When triclinic In4HfSn2O12 (space group P1) is calculated with DSH, the computed band gap is 4.16 eV.